Simulation summary

At the r2SCAN level, cubic ScFePd₆ intermetallic (#225) shows a volume of 15.0 Å³/atom.